amorphous HfO2 surface with an OH density of 6.7 nm⁻², reaction O-H* + MoO2Cl2 → O-MoO2Cl* + HCl at a full inhibitor layer of bis(dimethylamino)dimethylsilane (bound by SiMe2(NMe2)2 + H* → SiC4H12N* + C2H7N; 1.7 per nm²), less one molecule per cell,, in-plane cell area 1.19 nm², pressure of the gas 10 Pa; transition-state theory on rev-vdW-DF2//r²SCAN+rVV10 (remark: not checked against measurements; a lower path may exist; from a constrained structure, not a true saddle; includes a rearrangement of the surface; one patch of a glass that a learned potential made; the top may be a constrained point on the way into the layer; with estimated vibrations); base-10 logarithm of the per-site net rate in s⁻¹ at 250 °C, assuming no competing reactions 3.5; base-10 logarithm of the per-site net rate in s⁻¹ at 400 °C, assuming no competing reactions 2.6; base-10 logarithm of the per-site net rate in s⁻¹ at 550 °C, assuming no competing reactions 2.0
clean (100) surface of TiN, reaction Ru(tmm)(CO)3 → Ru(tmm)(CO)2* + CO* (Ru(tmm)(CO)3 = tricarbonyl(trimethylenemethane)ruthenium) at a full inhibitor layer of 1,3-dimethylimidazol-2-ylidene (bound by IMe → C5H7N2* + ½ H2; 3.4 per nm²), less one molecule per cell,, slab cell with a surface area of 1.78 nm²; r²SCAN+rVV10 (remark: not checked against measurements; its electronic state is in doubt); E(adsorbed products) − E(separated reactants) -0.15 eV